Simulation summary

| Crystal | Space group | Theory | Result |
|---|---|---|---|
| CaRuSiSe5 | Pmmn | r2SCAN | V/N 25.8 Å^3/atom |
| Ba2GeO3 | P6_3 | r2SCAN | magnetization M 0.00 Bohr magnetons per atom |
| MnGa | Pmma | r2SCAN | bulk modulus K 94 GPa |
| Li2TaO3 | Pmc2_1 | r2SCAN | computed minimum vertical gap between the valence and conduction bands 1.52 eV |
| Zr4Mo3Mn5 | P-6m2 | r2SCAN | formation enthalpy -0.14 eV atom⁻¹ |
| LaMn3AlN4 | P-4 | r2SCAN | formation enthalpy -0.97 eV atom⁻¹ |
| Pd3Se4 | Fd-3m | r2SCAN | bulk modulus K 96 GPa |
| HgGa6GeAs8 | F-43m | r2SCAN | V/N 23.6 Å^3/atom |